DFT results

clean TiN(100) surface, reaction [C6H5O3P]H* + Ru(EtCp)2 → [C6H5O3P]Ru(EtCp)* + EtCpH (Ru(EtCp)2 = bis(ethylcyclopentadienyl)ruthenium) at a full inhibitor layer of phenylphosphonic acid (bound by PhPO3H2 → PC6H6O3* + ½ H2; 4.5 per nm²), less one molecule per cell,, supercell area 1.78 nm², p_gas = 10 Pa / transition-state theory on r²SCAN+rVV10 (remark: not checked against measurements; a higher saddle may lie on the way; no saddle was found; the products lie above the transition state; with estimated vibrations) / log10 of the reaction probability at 250 °C -24.7